According to optB88-vdW, the neutral Hf vacancy (next to 6 N) in Hf$_4$CN$_3$ (R-3m) (32-atom cell) has a density of states within about 0.4 eV of the Fermi energy of 0.233 states/eV per atom. According to LDA, CuPd2PAs (Pmm2) has a density of states within about 0.4 eV of the Fermi energy of 0.583 states/eV per atom.